According to rev-vdW-DF2//r²SCAN+rVV10, the reaction O-H* + Hf(NMe2)4 → O-Hf(NMe2)3* + HNMe2 (Hf(NMe2)4 = tetrakis(dimethylamido)hafnium) at a full inhibitor layer of aniline (bound by aniline + OH* → C6H6N* + H2O; 2.7 per nm²), less one molecule per cell, on non-crystalline TiO2 with 4.1 surface OH groups per square nanometer (slab cell with a surface area of 1.46 nm²) (remark: not checked against measurements; one patch of a glass that a learned potential made; the separated products may be too high) has an overall energy change of reaction from isolated reactants to isolated products of -1.72 eV.
According to rev-vdW-DF2 on r²SCAN+rVV10 geometries, the reaction Si-O + NH3 → Si-NH2 + H-O of one molecule with one Si-O bond in Si22C22O33H66 supercell representing low-k OSG (SiCOH) with one terminal methyl per Si (one bond selected for low E_TS, r = 1.63 Å, θ(Si–O–Si) = 140°, nearest neighbors of attacked Si: 3 O and 1 C, of leaving O: 2 Si) (remark: the same calculation in r2SCAN+rVV10 missed its lab check on reaction energies; the glass is a bond-switching model) has a ΔE_rxn (vs. free molecule + empty glass, negative = favourable) of 0.34 eV.
At the optB88-vdW//rev-vdW-DF2 level, PF2* dissociation to PF* + F* over the Ru/Si-terminated CsCl-type RuSi(110) slab (remark: not checked against measurements) shows a Δ_rE for separately adsorbed species of 0.02 eV.
At the r²SCAN+rVV10 level, the reaction Al (adatom) + Ga (top layer) → Al (top layer) + Ga (adatom) (an adatom's exchange into the top layer) on clean GaN(11-20) (1.14 nm² cell) (remark: not checked against measurements) shows a net energy change on reaction, ΔE of -1.72 eV.
At the rev-vdW-DF2 level, the reaction Rh(CH2CHCH2)2* → Rh(CH2CHCH2)* + CH2CHCH2* on Rh(111) (remark: this method puts whole depositions too far uphill) shows a Δ_rE for separately adsorbed species of -0.19 eV.
At the rev-vdW-DF2 level, the reaction NH3* + F* → NH2* + HF* on Mo(110) precovered with 7.1 F per nm² (1.12 nm² cell) (remark: not checked against measurements; the layer rearranges into a higher form than its reference, and a lower one may exist; an adsorbed state may be short-lived) shows a Δ_rE for separately adsorbed species of 0.75 eV.
According to rev-vdW-DF2, the Al(CH3)3Cl* + CoCl* → Al(CH3)2Cl* + Co(CH3)Cl* step on the (110) surface of CoAl with mixed Al/Co termination (remark: this method puts whole depositions too far uphill; the program warned about an electronic state) has a Δ_rE for separately adsorbed species of -0.59 eV.
At the optB88-vdW//rev-vdW-DF2 level, the BO(a) → B(a) + O(a) dissociation step on the Al-terminated RuAl(100) facet (remark: not checked against measurements) shows a Δ_rE for separately adsorbed species of 1.36 eV.
According to rev-vdW-DF2//r²SCAN+rVV10, the reaction O-H* + Si(NCO)4 → O-Si(NCO)3* + HNCO on non-crystalline SiO2 with 4.1 surface OH groups per square nanometer (slab cell with a surface area of 1.45 nm²) (remark: not checked against measurements; one patch of a glass that a learned potential made; the slab has a lower form) has a reaction energy with the products still adsorbed, referenced to the separated reactants of -0.91 eV, an overall energy change of reaction from isolated reactants to isolated products of -0.39 eV and a byproduct desorption energy, E_des of 0.52 eV.
According to RPBE//r²SCAN+rVV10, the reaction CH3* + H* → CH4(g) (recombinative desorption) at two neighbouring top atoms (N-CH3 and N-H) on otherwise H-terminated GaN(000-1) (H on 3 of every 4 surface atoms, 1.05 nm² slab cell) (remark: not checked against measurements; its electronic state is in doubt) has a ΔE(ads. products), pre-desorption reaction energy of 3.25 eV and an E_des (product) of -0.09 eV.
At the HSE06-D3(BJ)//r²SCAN+rVV10 level, the reaction Si-H* + SiH3Cl → Si-SiH2Cl* + H2 on Si(110):H with one Si–H bond per top-layer atom (slab cell with a surface area of 1.25 nm²) (remark: not checked against measurements) shows a reaction energy with the products still adsorbed, referenced to the separated reactants of -0.34 eV, an overall energy change of reaction from isolated reactants to isolated products of -0.28 eV and a byproduct desorption energy, E_des of 0.06 eV.
According to optB88-vdW//rev-vdW-DF2, scission of surface-bound CH2NH2 into surface-bound CH2 and NH2 on the Al termination of θ-CuAl2(001) (remark: not checked against measurements) has a Δ_rE for separately adsorbed species of -1.33 eV.